Simulation summary

formula	space group	system	functional	remark	m_e* [mₑ]
ε-indium sulfide	-	strained +5.4% in shear between [112̄0] and [11̄00]	DFT (LDA)	doubtful: the gap is so narrow that the bands may be inverted	0.07
CsCoS2	R3m	on the lattice of CsIrS2	PBEsol+SOC	-	0.62